## AlN(0001) surface (3/4 ML NH2 + 1/4 ML NH3 atop Al) bearing N-MoO2Cl* formed from N-H* and MoO2Cl2 with release of HCl, H2 adsorbed, lateral cell area: 1.00 nm²
transition-state theory on rev-vdW-DF2//r2SCAN+rVV10 results
remark: not checked against measurements; the polar slab has an unscreened field; the precursor's own reaction is doubtful; the reference surface relaxed to a lower form
log10 of the rate coefficient for molecular desorption in s⁻¹ at 150 °C: 12.6
log10 of the rate coefficient for molecular desorption in s⁻¹ at 250 °C: 12.6
log10 of the rate coefficient for molecular desorption in s⁻¹ at 350 °C: 12.6
log10 of the rate coefficient for molecular desorption in s⁻¹ at 450 °C: 12.5

## clean Ru(0001), trichloro(cyclopentadienyl)hafnium adsorbed on a full inhibitor layer of butanethiol (bound by BuSH → C4H9S* + ½ H2; 5.7 per nm²), less one molecule per cell,, lateral cell area: 1.57 nm²
transition-state theory on r2SCAN+rVV10 results
remark: not checked against measurements; with estimated vibrations
log10 of the rate coefficient for molecular desorption in s⁻¹ at 150 °C: 12.1

## a-Ta2O5 with an OH site density of 4.7 sites/nm², bis(ethylcyclopentadienyl)ruthenium adsorbed on a full inhibitor layer of bis(dimethylamino)dimethylsilane (bound by SiMe2(NMe2)2 + H* → SiC4H12N* + C2H7N; 3.1 per nm²), lateral cell area: 1.27 nm²
transition-state theory on optB88-vdW//r2SCAN+rVV10 results
remark: not checked against measurements; one patch of a glass that a learned potential made; the slab has a lower form; with estimated vibrations
log10 of the rate coefficient for molecular desorption in s⁻¹ at 150 °C: 9.9
log10 of the rate coefficient for molecular desorption in s⁻¹ at 250 °C: 11.5
log10 of the rate coefficient for molecular desorption in s⁻¹ at 350 °C: 12.6

## a-HfO2 with an OH site density of 6.7 sites/nm², (cyclopentadienyl)tris(dimethylamido)hafnium adsorbed on a full inhibitor layer of 2,2,6,6-tetramethyl-3,5-heptanedione (enol) (bound by Hthd + OH* → C11H19O2* + H2O; 1.7 per nm²), lateral cell area: 1.19 nm²
transition-state theory on rev-vdW-DF2//r2SCAN+rVV10 results
remark: not checked against measurements; one patch of a glass that a learned potential made; with estimated vibrations
log10 of the rate coefficient for molecular desorption in s⁻¹ at 150 °C: 12.4

## clean Cu(111), (cyclopentadienyl)tris(dimethylamido)hafnium adsorbed on a full inhibitor layer of diethyl sulfide (bound by Et2S → C4H9S* + ½ H2; 2.7 per nm²), lateral cell area: 1.48 nm²
transition-state theory on rev-vdW-DF2//r2SCAN+rVV10 results
remark: not checked against measurements; with estimated vibrations
log10 of the rate coefficient for molecular desorption in s⁻¹ at 150 °C: 12.7

## amorphous SiO2 with 4.1 OH per nm², Hf(NO3)4 adsorbed on a full inhibitor layer of bis(dimethylamino)dimethylsilane (bound by SiMe2(NMe2)2 + H* → SiC4H12N* + C2H7N; 2.1 per nm²), 1.45 nm² cell
transition-state theory on r2SCAN+rVV10 results
remark: not checked against measurements; one patch of a glass that a learned potential made; the slab has a lower form; with estimated vibrations
log10 of the rate coefficient for molecular desorption in s⁻¹ at 150 °C: 12.4

## m-ZrO2(-111) hydroxylated with 4.5 bridging OH nm⁻², bis(ethylcyclopentadienyl)ruthenium adsorbed on a full inhibitor layer of 3-hexyne (bound by hexyne + H* → C6H11*; 3.0 per nm²), lateral cell area: 1.33 nm²
transition-state theory on rev-vdW-DF2//r2SCAN+rVV10 results
remark: not checked against measurements; with estimated vibrations
log10 of the rate coefficient for molecular desorption in s⁻¹ at 150 °C: 11.9

## clean (100)-oriented TiN surface, (2,4-dimethylpentadienyl)(ethylcyclopentadienyl)ruthenium adsorbed on a full inhibitor layer of butylphosphonic acid (bound by BuPO3H2 → PC4H10O3* + ½ H2; 5.6 per nm²), less one molecule per cell,, lateral cell area: 1.78 nm²
transition-state theory on optB88-vdW//r2SCAN+rVV10 results
remark: not checked against measurements; with estimated vibrations
log10 of the rate coefficient for molecular desorption in s⁻¹ at 150 °C: 9.2
log10 of the rate coefficient for molecular desorption in s⁻¹ at 250 °C: 11.1
log10 of the rate coefficient for molecular desorption in s⁻¹ at 350 °C: 12.3

## clean W(110), tetrakis(dimethylamido)hafnium adsorbed on a full inhibitor layer of methanesulfonic acid (bound by MeSO3H → CH3SO3* + ½ H2; 6.1 per nm²), lateral cell area: 1.48 nm²
transition-state theory on rev-vdW-DF2//r2SCAN+rVV10 results
remark: not checked against measurements; with estimated vibrations
log10 of the rate coefficient for molecular desorption in s⁻¹ at 150 °C: 12.6

## amorphous WO3 with 4.1 OH/nm² (model of the native oxide on W), tetrakis(dimethylamido)hafnium adsorbed on a full inhibitor layer of (dimethylamino)trimethylsilane (bound by SiMe3(NMe2) + H* → SiC3H9* + C2H7N; 2.7 per nm²), less one molecule per cell,, lateral cell area: 1.46 nm²
transition-state theory on rev-vdW-DF2//r2SCAN+rVV10 results
remark: not checked against measurements; one patch of a glass that a learned potential made; with estimated vibrations
log10 of the rate coefficient for molecular desorption in s⁻¹ at 150 °C: 12.7

## a-TiO2 with an OH site density of 4.1 sites/nm², MoO2Cl2 adsorbed on a full inhibitor layer of (dimethylamino)trimethylsilane (bound by SiMe3(NMe2) + H* → SiC3H9* + C2H7N; 3.4 per nm²), lateral cell area: 1.46 nm²
transition-state theory on optB88-vdW//r2SCAN+rVV10 results
remark: not checked against measurements; one patch of a glass that a learned potential made; with estimated vibrations
log10 of the rate coefficient for molecular desorption in s⁻¹ at 250 °C: 11.9
log10 of the rate coefficient for molecular desorption in s⁻¹ at 400 °C: 13.0

## 2×1-reconstructed Si(100) with both atoms of each dimer terminated by one H apiece, bis(cyclopentadienyl)dihydridomolybdenum adsorbed, lateral cell area: 1.18 nm²
transition-state theory on optB88-vdW//r2SCAN+rVV10 results
remark: not checked against measurements
log10 of the rate coefficient for molecular desorption in s⁻¹ at 150 °C: 10.5
log10 of the rate coefficient for molecular desorption in s⁻¹ at 250 °C: 11.7
log10 of the rate coefficient for molecular desorption in s⁻¹ at 350 °C: 12.6
log10 of the rate coefficient for molecular desorption in s⁻¹ at 450 °C: 13.1